Simulation summary

crystal  system  theory  remark  QCC C_Q for In-115 [MHz]
amorphous oxide of In and Zn in the atomic ratio 2:1  In atom (bonded to 5 O; to 6 O without the defect; 2.36 Å from the defect) at an O vacancy with one H 3.1 Å away (charge -1; as H on metal; the missing O was bonded to 3 In; the metals nearest to the vacant site are In at 1.5 Å, In at 2.1 Å, In at 2.4 Å, Zn at 2.4 Å and In at 3.6 Å)  LAK on r²SCAN geometries  such values missed their lab check, which had only other elements; a learned potential made the glass; it may ionize in a larger cell; metals trap two of the electrons, and in HSE06 such forms are almost never as stable as charge +1; includes a lasting rearrangement of the glass  -371